formula	space group	method	volume [Å³ per atom]
CuV$_{2}$O$_{6}$	P$\bar{1}$	r²SCAN	12